When an ordered monolayer of the carboxylic acid C13H10O2 (R-COOH → RCOO* + ½ H2, R = biphenyl-4-yl) on bare Ru(0001) (3.17 molecules per nm², 1 per cell) is calculated with optB88-vdW on rev-vdW-DF2 geometries (remark: not checked against measurements), the per-molecule reaction energy ΔEr (from the uncoated surface and gaseous reactant, ΔEr < 0 favorable) is -2.15 eV.
When an ordered monolayer of the amine C4H11N (R-NH2 → RNH2*, R = butyl) on bare (110)-oriented molybdenum surface (4.09 molecules per nm², 2 per cell) is calculated with rev-vdW-DF2 (remark: not checked against measurements), the per-molecule reaction energy ΔEr (from the uncoated surface and gaseous reactant, ΔEr < 0 favorable) is -1.30 eV, the area-normalized reaction energy with respect to the uncoated substrate and the vapor (negative values favorable) is -5.3 eV/nm² and the bare-substrate work function is 4.84 eV.
When an ordered monolayer of the alkyne C14H26 (R-C≡CH → RCC* + ½ H2, R = dodecyl) on clean TiN(100) surface (3.74 molecules per nm², 1 per cell) is calculated with r2SCAN+rVV10 on rev-vdW-DF2 geometries (remark: not checked against measurements), the per-molecule reaction energy ΔEr (from the uncoated surface and gaseous reactant, ΔEr < 0 favorable) is -1.44 eV and the bare-substrate work function is 2.80 eV.
When an ordered monolayer of the thiol C8H18S (R-SH → RS* + H*, R = octyl, H* on a surface anion) on clean Cu₂O(111) surface (3.23 molecules per nm², 1 per cell) is calculated with optB88-vdW on rev-vdW-DF2 geometries (remark: not checked against measurements; a non-stoichiometric surface may be more stable; includes a rearrangement of the surface), the per-molecule reaction energy ΔEr (from the uncoated surface and gaseous reactant, ΔEr < 0 favorable) is -2.58 eV.
When an ordered monolayer of the phosphonic acid C10H6F17O3P (R-PO(OH)2 → RPO3* + H2, R = 1H,1H,2H,2H-perfluorodecyl) on bare (110)-oriented tungsten surface (2.36 molecules per nm², 1 per cell) is calculated with r2SCAN+rVV10 on rev-vdW-DF2 geometries (remark: not checked against measurements), the per-molecule reaction energy ΔEr (from the uncoated surface and gaseous reactant, ΔEr < 0 favorable) is -4.19 eV and the bare-substrate work function is 5.01 eV.
We ran r2SCAN+rVV10 on rev-vdW-DF2 geometries on an ordered monolayer of the alkyne C10H18 (R-C≡CH → RCC* + ½ H2, R = octyl) on bare (0001)-oriented cobalt surface (4.76 molecules per nm², 1 per cell) (remark: not checked against measurements) and found that its per-molecule reaction energy ΔEr (from the uncoated surface and gaseous reactant, ΔEr < 0 favorable) is -2.56 eV and its bare-substrate work function is 5.12 eV.
We ran optB88-vdW on rev-vdW-DF2 geometries on an ordered monolayer of the phosphonic acid C12H27O3P (R-PO(OH)2 → RPO3H* + H*, R = dodecyl, H* on a surface anion) on bare α-Al2O3(0001) (5.11 molecules per nm², 1 per cell) (remark: not checked against measurements; protons moved, so the layer isn't quite the equation's product; includes a rearrangement of the surface) and found that its per-molecule reaction energy ΔEr (from the uncoated surface and gaseous reactant, ΔEr < 0 favorable) is -4.87 eV.
We ran optB88-vdW on rev-vdW-DF2 geometries on an ordered monolayer of the thiol C11H24S (R-SH → RS* + ½ H2, R = undecyl) on bare (100)-oriented copper surface (4.51 molecules per nm², 2 per cell) (remark: not checked against measurements; without the metal adatoms that real thiolates bind) and found that its per-molecule reaction energy ΔEr (from the uncoated surface and gaseous reactant, ΔEr < 0 favorable) is -2.57 eV.
When an ordered monolayer of the amine C10H6F17N (R-NH2 → RNH2*, R = 1H,1H,2H,2H-perfluorodecyl) on clean (-111) surface of monoclinic HfO₂ (2.29 molecules per nm², 1 per cell) is calculated with r2SCAN+rVV10 on rev-vdW-DF2 geometries (remark: not checked against measurements), the per-molecule reaction energy ΔEr (from the uncoated surface and gaseous reactant, ΔEr < 0 favorable) is -2.40 eV.
When an ordered monolayer of the thiol C18H38S (R-SH → RS* + H*, R = octadecyl, H* on a surface anion) on bare AlN(10-10) (3.24 molecules per nm², 1 per cell) is calculated with optB88-vdW on rev-vdW-DF2 geometries (remark: not checked against measurements), the per-molecule reaction energy ΔEr (from the uncoated surface and gaseous reactant, ΔEr < 0 favorable) is -5.04 eV.
When an ordered monolayer of the thiol C12H23F3S (R-SH → RS* + H*, R = 12,12,12-trifluorododecyl, H* on a surface anion) on bare monoclinic WO3(001) (1.84 molecules per nm², 1 per cell) is calculated with r2SCAN+rVV10 on rev-vdW-DF2 geometries (remark: not checked against measurements; protons moved, so the layer isn't quite the equation's product), the per-molecule reaction energy ΔEr (from the uncoated surface and gaseous reactant, ΔEr < 0 favorable) is -1.94 eV.
When an ordered monolayer of the carboxylic acid C19H38O2 (R-COOH → RCOO* + ½ H2, R = octadecyl) on bare (111)-oriented iridium surface (5.24 molecules per nm², 1 per cell) is calculated with r2SCAN+rVV10 on rev-vdW-DF2 geometries (remark: not checked against measurements; a thicker slab probably binds a little more strongly), the per-molecule reaction energy ΔEr (from the uncoated surface and gaseous reactant, ΔEr < 0 favorable) is -2.18 eV.
When an ordered monolayer of the sulfonic acid C8H18O3S (R-SO3H → RSO3* + H*, R = octyl, H* on a surface anion) on clean TiO₂ anatase (101) (5.17 molecules per nm², 2 per cell) is calculated with BEEF-vdW on rev-vdW-DF2 geometries (remark: not checked against measurements), the per-molecule reaction energy ΔEr (from the uncoated surface and gaseous reactant, ΔEr < 0 favorable) is -1.43 eV.
When an ordered monolayer of the aminosilane C22H49NSi (O-H* + R-SiMe2(NMe2) → O-SiMe2R* + HNMe2, R = octadecyl) on β-Si₃N₄(0001) with surface densities of 6.0 nm⁻² for OH and 6.0 nm⁻² for NH (2 molecules per nm², 1 per cell) is calculated with rev-vdW-DF2 (remark: not checked against measurements), the per-molecule reaction energy ΔEr (from the uncoated surface and gaseous reactant, ΔEr < 0 favorable) is -2.14 eV and the area-normalized reaction energy with respect to the uncoated substrate and the vapor (negative values favorable) is -4.3 eV/nm².
We ran rev-vdW-DF2 on an ordered monolayer of the thiol C4H10S (R-SH → RS* + ½ H2, R = butyl) on bare (111)-oriented silver surface (4.63 molecules per nm², 1 per cell) (remark: not checked against measurements; without the metal adatoms that real thiolates bind) and found that its per-molecule reaction energy ΔEr (from the uncoated surface and gaseous reactant, ΔEr < 0 favorable) is -0.97 eV and its area-normalized reaction energy with respect to the uncoated substrate and the vapor (negative values favorable) is -4.5 eV/nm².
We ran r2SCAN+rVV10 on rev-vdW-DF2 geometries on an ordered monolayer of the thiol C12H10S (R-SH → RS* + H*, R = biphenyl-4-yl, H* on a surface anion) on clean (-111) surface of monoclinic ZrO₂ (2.25 molecules per nm², 1 per cell) (remark: not checked against measurements) and found that its per-molecule reaction energy ΔEr (from the uncoated surface and gaseous reactant, ΔEr < 0 favorable) is -2.50 eV.